At the r2SCAN+rVV10 with HSE06 band edges level, Fm-3m SrCl2(111) on R-3 ScCl3(0001) shows a valence offset (film less substrate) of 0.653 eV and a conduction offset (film less substrate) of 2.15 eV. At the r2SCAN+rVV10 level, the hexagonal LaCu$_2$ (10-11)/orthorhombic AlGaN$_2$ (110) [wurtzite (10-10)] interface, lattice match 2 shows a shortest distance across of 2.32 Å and an interface dipole of -1.53 eV.